Co2AlSi2 (space group P-3m1), interstitial helium (He_i) | r2SCAN | binding energy of one added He atom: -1.98 eV | volume that one added He atom takes up: 3.8 Å³ | change of the cell's net moment with one He atom added: 0.00 μB
SrMg5Ge2 (space group Immm), interstitial He | r2SCAN | binding energy of one added He atom: -1.14 eV | volume that one added He atom takes up: 8.5 Å³ | change of the cell's net moment with one He atom added: 0.00 μB
A15 Nb3Te, interstitial helium (He_i) | r2SCAN | binding energy of one added He atom: -3.90 eV | volume that one added He atom takes up: 9.2 Å³ | change of the cell's net moment with one He atom added: 0.00 μB
YTiNi (space group P4/nmm), interstitial helium (He_i) | r2SCAN | binding energy of one added He atom: -1.54 eV | volume that one added He atom takes up: 3.8 Å³ | change of the cell's net moment with one He atom added: 0.00 μB
Sc2CuGa8 (space group P4/mmm), interstitial helium (He_i) | r2SCAN | binding energy of one added He atom: -1.23 eV | volume that one added He atom takes up: 6.4 Å³ | change of the cell's net moment with one He atom added: 0.00 μB
Cu4Si (space group I4/m), interstitial helium (He_i) | PBEsol | binding energy of one added He atom: -3.90 eV | volume that one added He atom takes up: 12.2 Å³ | change of the cell's net moment with one He atom added: 0.00 μB
D03 Ta3W (space group Fm-3m), interstitial He | r2SCAN | binding energy of one added He atom: -3.89 eV | volume that one added He atom takes up: 5.6 Å³ | change of the cell's net moment with one He atom added: 0.00 μB
BaCu8P4 (space group I4/m), interstitial helium (He_i) | r2SCAN | binding energy of one added He atom: -1.37 eV | volume that one added He atom takes up: 7.7 Å³ | change of the cell's net moment with one He atom added: 0.00 μB
Pd5Ge2 (space group C2/c), interstitial helium (He_i) | r2SCAN | binding energy of one added He atom: -2.15 eV | volume that one added He atom takes up: 10.1 Å³ | change of the cell's net moment with one He atom added: 0.00 μB
pyrochlore Lu2Ru2O7, interstitial helium (He_i) | r2SCAN | binding energy of one added He atom: -1.31 eV | volume that one added He atom takes up: 2.8 Å³ | change of the cell's net moment with one He atom added: 0.00 μB
HfZr2C2 (space group C2/c), interstitial helium (He_i) | r2SCAN | binding energy of one added He atom: -2.33 eV | volume that one added He atom takes up: 4.1 Å³ | change of the cell's net moment with one He atom added: 0.00 μB
Ta3Ge (space group P42/n), interstitial He | r2SCAN | binding energy of one added He atom: -3.75 eV | volume that one added He atom takes up: 5.6 Å³ | change of the cell's net moment with one He atom added: 0.00 μB
Rh2SnAs (space group Pmn21), interstitial helium (He_i) | r2SCAN | binding energy of one added He atom: -2.36 eV | volume that one added He atom takes up: 6.5 Å³ | change of the cell's net moment with one He atom added: 0.00 μB
WCo7 (space group P-6m2), interstitial helium (He_i) | r2SCAN | binding energy of one added He atom: -4.50 eV | volume that one added He atom takes up: 8.5 Å³ | change of the cell's net moment with one He atom added: 1.85 μB
CuAg (space group P4/nmm), interstitial helium (He_i) | r2SCAN (remark: sensitive to the k-mesh) | binding energy of one added He atom: -2.83 eV
Rh17S15 (space group Pm-3m), interstitial helium (He_i) | r2SCAN | binding energy of one added He atom: -1.59 eV | volume that one added He atom takes up: 6.3 Å³ | change of the cell's net moment with one He atom added: 0.00 μB
Hf8C2O (space group C2/m), interstitial helium (He_i) | r2SCAN | binding energy of one added He atom: -2.59 eV | volume that one added He atom takes up: 4.5 Å³ | change of the cell's net moment with one He atom added: 0.00 μB
Co7Ni3 (space group Amm2), interstitial helium (He_i) | r2SCAN | binding energy of one added He atom: -4.95 eV | volume that one added He atom takes up: 7.5 Å³ | change of the cell's net moment with one He atom added: 0.00 μB
MnNi7 (space group Fm-3m), interstitial helium (He_i) | r2SCAN | binding energy of one added He atom: -4.49 eV | volume that one added He atom takes up: 8.4 Å³ | change of the cell's net moment with one He atom added: 0.40 μB
Zr5O2N5 (space group C2/m), interstitial helium (He_i) | r2SCAN | binding energy of one added He atom: -2.18 eV | volume that one added He atom takes up: 3.4 Å³ | change of the cell's net moment with one He atom added: 0.00 μB
W2N3 (ditungsten trinitride) (space group Cm), interstitial helium (He_i) | r2SCAN | binding energy of one added He atom: -1.32 eV | volume that one added He atom takes up: 2.7 Å³ | change of the cell's net moment with one He atom added: 0.00 μB
La4ThN5 (space group I4/m), interstitial helium (He_i) | r2SCAN | binding energy of one added He atom: -1.43 eV | volume that one added He atom takes up: 4.7 Å³ | change of the cell's net moment with one He atom added: 0.00 μB
Hf2BBi (space group P63/mmc), interstitial He | r2SCAN | binding energy of one added He atom: -2.64 eV | volume that one added He atom takes up: 10.1 Å³ | change of the cell's net moment with one He atom added: 0.00 μB
Sc4HfN5 (space group Immm), interstitial helium (He_i) | r2SCAN | binding energy of one added He atom: -3.47 eV | volume that one added He atom takes up: 4.9 Å³ | change of the cell's net moment with one He atom added: 0.00 μB